DFT results

- CsCl-type USb, Bi on the Sb site (Bi(Sb)), 1-in-16 replacement: MGGAC N(E) within ~0.4 eV of E_F 1.139 states/eV per atom, spin polarization around the Fermi energy 76.05 %, total magnetic moment per cell 48.31 μB, largest local spin magnetic moment μ_spin 2.880 μB
- Sc2GaAlN4 (space group C2/m): HSE06 hybrid DFT calculated band gap E_g 2.3 eV